Computed values

Formula, Space group, System, Theory, Remark, Result
amorphous SiO₂ surface with an OH density of 4.1 nm⁻², -, "etch step (*O)3Si(OH) + HF(g) + NH3(g) → (*O)3SiF + H2O(g) + NH3(g) (HF replacing OH, with NH3 as the proton's relay), 1.45 nm² cell, Si site starting with 1.60, 1.63, 1.64 and 1.64 Å bonds to O", r²SCAN+rVV10, "not checked against measurements; a proton is already shared or passed in the adsorbed state; one patch of a glass that a learned potential made; one site of one small amorphous model; the surface is metastable, as it has a lower form", ΔEco-ads of the two molecules prior to reaction (negative means binding) -1.83 eV
an interstitial N2 molecule in amorphous In-Zn oxide (In:Zn = 1:3), -, mean over sites beside voids, r2SCAN, a learned potential made the glass; not checked against measurements; a lower hop is often missed; one hop doesn't show how mobile it is; the sites that gave a value needn't be typical, lowest barrier for an elementary N₂ migration step at charge 0 1.42 eV
cubic gallium arsenide, -, "complex of a N-on-As substitution and a Te-on-As substitution (NAs–TeAs), in the q = +1 charge state", r2SCAN, "such values missed their lab check, which had only other elements; one k-point can split like atoms by about 0.3 eV", "initial-state Ga 2p BE shift vs. pristine bulk (one atom, 1.4 Å from defect center) 0.87 eV; ΔEB(Ga 2p) relative to the perfect crystal (initial state, mean of 2 atoms 2.9 Å from the defect centre) 0.71 eV; ΔEB(Ga 2p) relative to the perfect crystal (initial state, mean of 2 atoms 3.4 Å from the defect centre) 0.39 eV; initial-state Ga 2p BE shift vs. pristine bulk (one atom, 3.9 Å from defect center) 0.60 eV; initial-state Ga 2p BE shift vs. pristine bulk (one atom, 4.5 Å from defect center) 0.49 eV; initial-state Ga 2p BE shift vs. pristine bulk (one atom, 5.1 Å from defect center) 0.32 eV"
4H-SiC (P63mc) with O on 2.78% of the Si sites (1.3×10²¹ cm⁻³), -, "periodic array of neutral dopants, site beside 4 C (hexagonal), at the undoped r2SCAN lattice, site symmetry m, no spin-orbit coupling", LAK on r²SCAN geometries, "not checked against measurements; another form is close in energy, and other methods may prefer it", "calculated band center of the lowest spin-minority impurity band in the band gap, measured from the valence band maximum 1.88 eV; calculated minimum energy of the lowest spin-minority impurity band in the band gap, measured from the valence band maximum 1.42 eV; calculated maximum energy of the lowest minority-spin defect band in the gap above the valence band edge 2.18 eV; occupation of the lowest in-gap minority-spin impurity band 0.0 %; O-projected weight of the lowest spin-minority gap impurity band 11 %; percentage of the lowest-energy minority-spin dopant-induced gap band residing on atoms next to oxygen 47 %"
"Ge(111), with one Br on each top Ge atom", -, "etch step (*Ge)3GeBr + Br2(g) → (*Ge)2GeBr2 + *GeBr (Br2 breaking the Ge-Ge back bond), 1.25 nm² cell", r²SCAN+rVV10, "its k-points omit Γ, so the gap may be too wide", "calculated HOMO–LUMO gap of the thin slab before the step, including surface states 1.31 eV"
m-hafnium oxide, -, "complex of a Sr-on-Hf substitution and a Ti-on-Hf substitution (SrHf–TiHf), lowest-energy configuration for each charge state", r2SCAN, the pair may not be bound; the supercell may bias an open shell's anisotropy; not checked against measurements, "lowest principal value of the force dipole tensor at defect charge q = -3, Fermi level at the top of the valence band (positive when it dilates the crystal) 12.4 eV; middle eigenvalue of the elastic dipole tensor, charge state -3, EF at the valence band maximum (positive for lattice expansion) 14.6 eV; largest eigenvalue of the defect force-dipole tensor at charge -3, with the Fermi level at the valence band edge (positive when the defect expands the lattice) 31.7 eV"
perovskite (CaTiO₃)_8 cell with In occupying 1 and Nb occupying 1 of the Ti positions, -, "most favorable arrangement found, P1 symmetry, no external stress", HSE06 on r²SCAN+rVV10 geometries, not checked against measurements, calculated band gap 3.6 eV
breakdown of SiH(CH₃)₃* into SiH(CH₃)₂* and CH₃* on an Mo(110) surface carrying a preadsorbed O layer of 10.7 atoms per nm², -, supercell area of 1.12 nm², r²SCAN+rVV10//rev-vdW-DF2, "the same calculation in rev-vdW-DF2 missed its lab check on clean surfaces' barriers; the layer has a lower arrangement that the search missed; a lower path, on which other bonds change too, may exist; the clean surface's value is doubtful; further bonds break past the saddle", "change in transition-state energy from the clean surface, with both energies relative to the gas 0.41 eV"
"In-Ga-Zn oxide (amorphous, 1:4:1 metal atomic ratio)", -, "In atom (bonded to 5 O; to 4 O without the defect; 2.67 Å from the defect) at interstitial H (charge -1; as a hydroxyl; nearest metals Ga at 2.5 Å, In at 2.7 Å, In at 2.8 Å, In at 3.2 Å and Ga at 3.2 Å)", HSE06 on r²SCAN geometries, "such values missed their lab check, which had only other elements; a learned potential made the glass; metals trap two of the electrons, and in HSE06 such forms are almost never as stable as charge +1; the sign means little, as η is near 1", quadrupole coupling constant C_Q of ¹¹⁵In -153 MHz
I-terminated Si(100)-(2×1) (one I per dimer atom), -, "etch step (*Si)2(*SiI)SiI + HF(g) → (*Si)2(*SiI)SiF + HI(g) (HF replacing I), cell area 1.18 nm²", HSE06-D3(BJ)//r²SCAN+rVV10, not checked against measurements; includes the strain of a crowded layer, energy change on adsorption of the intact reactant (negative if bound) -0.21 eV; E_rxn (non-interacting products minus non-interacting reactants) 0.00 eV; reaction energy from separated reactants to adsorbed products -0.37 eV; E_des of the gaseous product 0.38 eV
amorphous oxide of In and Ga in the atomic ratio 3:1, -, "O atom (bonded to 2 In and 1 Ga; 2.25 Å from the defect) at an O vacancy holding one H (charge -1; as H on metal; the missing O was bonded to 3 In and 1 Ga; nearest metals In at 1.9 Å, In at 2.0 Å, Ga at 2.1 Å, In at 2.7 Å and Ga at 3.7 Å)", r2SCAN, "not checked against measurements; a learned potential made the glass; it may ionize in a larger cell; metals trap two of the electrons, and in HSE06 such forms are almost never as stable as charge +1; without the cell's charged background, about 0.2 eV higher per unit of positive charge; with the core hole its sign may differ", initial-state chemical shift of the O 1s binding energy from its mean in the defect-free film 0.07 eV; initial-state O 1s core-level shift (CLS) from the same atom's binding energy in the pristine structure 0.13 eV
CH₂C(O)CHC(O)O adsorbed on the Rh(100) surface, -, -, r²SCAN+rVV10//rev-vdW-DF2, the same calculation in rev-vdW-DF2 missed its lab check, "reaction energy to form it from the gases CH₄, H₂O and H₂ 4.03 eV"
splitting of adsorbed H₂O into adsorbed OH and one hydrogen adatom on Si-terminated NiSi₂(111) with silicon predeposited at an areal density of 15.6 atoms/nm², -, supercell area of 1.15 nm², r²SCAN+rVV10//rev-vdW-DF2, the same calculation in rev-vdW-DF2 missed its lab check on clean surfaces' barriers; the surface itself rearranges, "forward barrier Ea,fwd, referenced to the adsorbed reactant 0.39 eV; TS energy vs. gas-phase reactant 0.19 eV"
"In-Ga-Zn oxide (amorphous, 3:2:1 metal atomic ratio)", -, "O atom (bonded to 2 In and 2 Ga; 3.45 Å from the defect) at interstitial H (charge +1; as a hydroxyl; nearest metals In at 2.6 Å, In at 2.6 Å, Ga at 2.6 Å, Ga at 2.7 Å and In at 3.0 Å)", LAK on r²SCAN geometries, such values missed their lab check; a learned potential made the glass, ¹⁷O C_Q 1.34 MHz
beta-silicon nitride, P6₃/m, "interstitial Zn (Znᵢ), defect charge q = 0, n_def = 1 × 10^20 cm^-3, orientation-averaged", r²SCAN + T-matrix and Boltzmann transport, "this method missed its lab check; this method makes the pure crystal's conductivity far too high; rough, as an atom is too loosely held to be harmonic", "κL (300 K, massless defect, IFC perturbation only) 128 W/mK"
amorphous Ga₂O₃, -, "O atom (bonded to 3 Ga; 2.21 Å from the defect) at an O vacancy holding two H (charge +2; as one H on metal and a hydroxyl; the missing O was bonded to 3 Ga; nearest metals Ga at 1.8 Å, Ga at 1.9 Å, Ga at 2.3 Å, Ga at 3.0 Å and Ga at 3.7 Å)", r2SCAN, "not checked against measurements; a learned potential made the glass; without the cell's charged background, about 0.2 eV higher per unit of positive charge; with the core hole its sign may differ", initial-state chemical shift of the O 1s binding energy from its mean in the defect-free film 0.73 eV; initial-state O 1s core-level shift (CLS) from the same atom's binding energy in the pristine structure 0.27 eV
ZrSiO4, I41/amd, "F on O's site next to Y on Zr's site, charge +1, spin 1/2, about C1 symmetry, nucleus: O with 1 Si at 1.60 Å, 1 Zr at 2.21 Å and 1 Y at 2.33 Å, 2.53 Å from the atom with the most spin", HSE06, -, "a_iso(¹⁷O) -3.75 MHz; axial component of the ¹⁷O hyperfine tensor, (A∥ − A_iso)/2 -9.81 MHz; quadrupolar coupling constant χ of oxygen-17 -3.37 MHz; η 0.69; spin density integrated over the atom's Voronoi cell 0.055 electrons; s-orbital spin population in the atom's PAW sphere 0.001 electrons"
3C-silicon carbide, F-43m, "Cr-on-Si substitution (CrSi), 3C polytype, charge 0, spin 1, about Td symmetry, nucleus: Si with 4 C at 1.89 Å, 4.36 Å from the atom with the most spin, mean of 6 alike", PBEsol on HSE06 geometries, -, spin density integrated over the atom's Voronoi cell 0.000 electrons
interstitial O near the interfaces of the Hf₀.₅Zr₀.₅O₂/SiO₂/Si(001) structure, -, "6.5 Å into the Si from interface 1, the upper (001) face of Si against SiO2, bonded to 2 Si at charge 0", HISS, one site in one model; shallow levels aren't counted, q for all EF within the Si band gap 0.00 e
reaction ZrCp2Cl2* + SiH3* → ZrCp2Cl* + SiH3Cl* on Si-terminated ZrSi2(021) (axes c < a < b), -, -, harmonic transition-state theory on optB88-vdW//rev-vdW-DF2, "the same calculation in rev-vdW-DF2 missed its lab check on barriers; the barrier may be far too high, as the path may not begin at the reactant's lowest pose", "log10 of the forward rate coefficient in s⁻¹ per surface site at 200 °C, for unit coverages of the reactants -4.7; log10 of the forward rate coefficient in s⁻¹ per surface site at 300 °C, for unit coverages of the reactants -1.7; log10 of the forward rate coefficient in s⁻¹ per surface site at 400 °C, for unit coverages of the reactants 0.4; 300 °C reverse rate constant per site at unit coverages, log10(k/s⁻¹) 8.2"
wurtzite AlN, P63mc, "Ge on Al's site next to interstitial N, charge -1, spin 1/2, about Cs symmetry, nucleus: N with 4 Al at 1.87 to 1.90 Å, 3.24 Å from the atom with the most spin", r²SCAN on HSE06 geometries, this charge is never the stable one, e²Qq/h (¹⁴N) -0.17 MHz; spin density integrated over the atom's Voronoi cell 0.029 electrons
Al adsorbed on free-standing single-layer SnO, -, -, r²SCAN+rVV10, the same atoms are lower as another defect; depends on the cell's size; not checked against measurements, neutral defect formation energy referenced to fcc Al 1.35 eV
wurtzite gallium nitride, P6₃mc, "complex of a Ca-on-Ga substitution and a Mg-on-Ga substitution (CaGa–MgGa), charge 0, spin 1, about C1 symmetry, nucleus: Mg with 4 N at 2.00 to 2.09 Å, part of the defect, 2.09 Å from the atom with the most spin", DD-PBE0 on HSE06 geometries, the isotropic part lacks core polarization, isotropic part of the ²⁵Mg hyperfine tensor 1.96 MHz; axial component b of the ²⁵Mg hyperfine tensor (A∥ = A_iso + 2b) -0.23 MHz
alpha-Al2O3, R-3c, "Hg on Al's site, net spin 1 μB at charge 0 and 0 μB at charge -1", HISS, "from an extrapolated curve; such barriers missed their lab check, and real ones can be far lower", "hole capture barrier Eb (classical, CCD, initial charge state q = -1) 0.23 eV"
amorphous Ga-Zn oxide (Ga:Zn = 1:2), -, "O atom (bonded to 2 Ga and 1 Zn; 3.29 Å from the defect) at an O vacancy (charge +2; the missing O was bonded to 1 Ga and 2 Zn; nearest metals Zn at 1.8 Å, Ga at 1.9 Å, Zn at 2.2 Å, Ga at 3.1 Å and Zn at 3.4 Å)", HSE06 on r²SCAN geometries, such values missed their lab check; a learned potential made the glass; includes a lasting rearrangement of the glass, ¹⁷O C_Q 5.52 MHz
"bilayer WSSe along the AbA BcB → AbA CaC sliding path (bottom layer S-W-Se, top layer Se-W-S, read upward)", -, "out-of-plane pressure of 2 GPa, stacking labeled bottom to top, anions in uppercase", LDA, not checked against measurements, lattice constant a (taken from the isolated layer and kept fixed) 3.191 Å; change in the electrostatic potential rise from the vacuum below to the vacuum above 149.7 mV; half the magnitude of the change in 2D out-of-plane polarization on switching 0.663 pC/m; energy barrier for interlayer sliding 30.05 meV per unit cell; energy barrier per unit area for interlayer sliding 3.408 meV Å⁻²; max. interlayer shear stress 938 MPa
one cesium atom on an unsupported 1H-MoSe₂ monolayer with two neighbouring columns of selenium removed, -, transition state for permeation through the layer, r²SCAN+rVV10, -, out-of-plane distance from the centre plane of the sheet 1.03 Å; Bader charge of Cs 0.68 e; atomic moment of cesium by Hirshfeld analysis 0.01 μB; total magnetic moment 1 μB; closest Cs–Mo distance 2.99 Å; closest Cs–Se distance 3.14 Å
monoclinic ZrO2, P21/c, "Fe on Zr's site, charge -2, spin 2, about C1 symmetry, nucleus: Fe with 6 O at 2.09 to 2.34 Å, part of the defect and with the most spin", HSE06, "transition-metal guests' couplings missed their lab check; the orbital term is left out, and may be large", "⁵⁷Fe principal HFCC (least of the three by magnitude) -10.6 MHz; ⁵⁷Fe hyperfine coupling constant A2 (principal values A1, A2, A3 in order of magnitude) -27.3 MHz; ⁵⁷Fe HFC tensor eigenvalue of greatest magnitude -28.8 MHz; ⁵⁷Fe Fermi contact hyperfine term due to core spin polarization -31.7 MHz"
amorphous In2O3, -, "O atom (bonded to 4 In; 2.81 Å from the defect) at an O vacancy (charge +2; the missing O was bonded to 4 In; nearest metals In at 2.1 Å, In at 2.1 Å, In at 2.6 Å, In at 3.0 Å and In at 3.5 Å)", HSE06 on r²SCAN geometries, such values missed their lab check; a learned potential made the glass, ¹⁷O C_Q 2.25 MHz
gaseous Co(EtCp)(OH)⁺, -, "singlet, cation of: (ethylcyclopentadienyl)(hydroxo)cobalt", B2GP-PLYP-D3(BJ)//ωB97X-D3(BJ), "the triplet is spin-contaminated, so the true gap may differ much; a ground state's spin is unsure", singlet–triplet electronic energy gap (ET − ES) 1.28 eV
aqueous-phase oxidation of the Ge-Ge bond of GeH(OH)₂-GeH₃ (Ge cluster model) by H₂O₂ + NH₃, -, "3 additional explicit water molecules, 1 M preassociated etchant, stepwise oxidation", ωB97M-V/SMD//B3LYP-D4, this method missed its lab check; ωB97M-V's barriers for Ge and SiGe are far above those from measured etch rates, Gibbs free energy barrier at 25 °C (largest rise from the reactants or any preceding minimum) 109.5 kJ mol⁻¹; log10 of the per-bond transition state theory rate in s⁻¹ at 25 °C with 1 M preformed etchant complex -6.4
Pt/1T-SnS₂ monolayer (single adatom), -, -, transition-state theory on PBEsol with r²SCAN+rVV10's prefactor, the same calculation in r2SCAN+rVV10 missed its lab check on barriers, per-path rate constant for hopping in the lowest-barrier direction at 25 °C 9.4e-17 s⁻¹; per-path rate constant for hopping in the lowest-barrier direction at 100 °C 5.7e-11 s⁻¹; per-path rate constant for hopping in the lowest-barrier direction at 250 °C 0.00023 s⁻¹; per-path rate constant for hopping in the lowest-barrier direction at 400 °C 1.0 s⁻¹